AmZnSbO (P4/nmm) was studied in r²SCAN, where its worst-axis resistivity scaling figure of merit ρ0 × λ equals 130 ×10⁻¹⁶ Ω m² and its degree of transport spin polarisation equals -32 %.

Within r²SCAN, BaF (barium monofluoride) (R-3m) is found to have a worst-axis resistivity scaling figure of merit ρ0 × λ of 43.9 ×10⁻¹⁶ Ω m².